Simulation summary

formula	case	method	remark	result
(101)-oriented alpha-cristobalite SiO$_2$ with 4.9 Q3 Si-OH surface sites per nm²	band of the skeletal bend at CH bonded to two C and Hf (the lower in wavenumber of 2 such; 2 modes per cell) at the reacting site before the step O-Hf(C5H5)(NMe2)2* → O-HfH(C5H5)(NMe2)* + MeN=CH2 (earlier: HfCp(NMe2)3 binds at O-H and loses NMe2 as HNMe2), in-plane cell area of 1.6 nm²	r²SCAN+rVV10	not checked against measurements	IR intensity per cell with the field normal to the surface 1.1 km/mol
low-density a-InGaZnO$_4$ (ρ = 5.53 g/cm³)	Zn atom (bonded to 4 O; 4.00 Å from the defect) at an O vacancy (charge +2; the missing O was bonded to 2 In and 1 Zn; nearest metals In at 2.2 Å, In at 2.4 Å, Zn at 2.6 Å, Zn at 3.7 Å and Zn at 3.7 Å)	LAK on r²SCAN geometries	such values missed their lab check; a learned potential made the glass	zinc-67 quadrupolar coupling C_Q 28.2 MHz